{"compound": "MgMoN2", "space_group": "P63/mmc", "system": "+3% biaxial strain in the (0001) plane", "method": "LDA", "remark": "doubtful: the gap is so narrow that the bands may be inverted", "harmonic mean of the directional hole effective masses [m_0]": 0.377}
{"compound": "BaSrRh2O6", "space_group": "P3m1", "method": "mBEEF", "formation energy from the elements [eV atom⁻¹]": -1.9}
{"compound": "FePtNi3", "space_group": "Imm2", "method": "r²SCAN", "V/N [Å³ per atom]": 12}
{"compound": "Cs4BiPO5", "space_group": "Cm", "method": "DD-RSH-CAM", "strong-absorption onset (α = 10 μm⁻¹) [eV]": 3.789, "reflectance at 589 nm [%]": 8.808, "real part of the complex refractive index at 589 nm": 1.844, "589 nm extinction coefficient": 0.000, "real part of the complex refractive index at 193 nm": 2.005, "193 nm extinction coefficient": 0.598}
{"compound": "vanadium hemicarbide", "space_group": "I4/mcm", "system": "on the lattice of V2B", "method": "r²SCAN", "average nearest-neighbor distance [Å]": 2.238, "mean distance d_avg of the 10 nearest atoms from the C site [Å]": 2.245}
{"compound": "Sc3Pt2Ga", "space_group": "Immm", "system": "-1% biaxial strain in the (010) plane", "method": "GGA-PBEsol", "density of states within about 0.2 eV of the Fermi energy [states/eV per atom]": 0.553, "strain energy E_s [meV atom⁻¹]": 1.932, "mean biaxial stress (tension positive) [GPa]": -1.504}
{"compound": "BaIn2O4", "space_group": "R-3m", "method": "SCAN+rVV10", "conduction-band effective mass [m_0]": 0.40}
{"compound": "LiAgSO4", "space_group": "I-4", "method": "GGA-PBEsol", "static k value": 6}
{"compound": "Zn3CdGa2N2O4", "space_group": "P1", "system": "+1.5% uniaxial strain along [100], other dimensions held", "method": "PET-MAD-S 1.6 (machine-learned potential)", "strain energy E_s [meV atom⁻¹]": 2.199, "tension-positive uniaxial stress [GPa]": 3.796}
{"compound": "ZnWSe4", "space_group": "P21212", "method": "r²SCAN", "density of states within about 0.4 eV of the Fermi energy [states/eV per atom]": 0.438}
{"compound": "BaAl2Sn2O8", "space_group": "P-3", "method": "SevenNet-l3i5 (machine-learned potential)", "formation energy from the elements [eV atom⁻¹]": -2.3}
{"compound": "NaNCO", "space_group": "Cmcm", "system": "at 8 GPa", "method": "r2SCAN+D3(BJ)", "V/N [Å³ per atom]": 11}
{"compound": "CaRhO6Br", "space_group": "P312", "method": "CHGNet 0.3.0 (machine-learned potential)", "V/N [Å³ per atom]": 13}
{"compound": "higher manganese silicide Mn4Si7", "system": "+1.6% uniaxial strain along [001], other dimensions held", "method": "r²SCAN", "conduction-band effective mass [m_0]": 1.77}
{"compound": "C2H4N2Te2", "space_group": "P21/c", "method": "r2SCAN+D3(BJ)", "formation energy from the elements [eV atom⁻¹]": 0.2}
{"compound": "HfTi3MoTe10", "space_group": "P3m1", "method": "r2SCAN+rVV10", "density of states within about 0.4 eV of the Fermi energy [states/eV per atom]": 0.491}